According to r²SCAN, C14 MoBe<sub>2</sub> (No. 194) has a magnetic moment of 0.00 μ_B/atom.
At the r²SCAN level, Ba4 H1 Nb9 O16 (No. 129) shows a magnetic moment of 0.00 μ_B/atom.
At the r2SCAN+rVV10 level, Al2 Ba1 Ge2 (No. 62) shows a magnetic moment of 0.00 μ_B/atom.
According to r2SCAN+D4, O13 S2 Te4 (No. 6) has a magnetic moment of 0.00 μ_B/atom.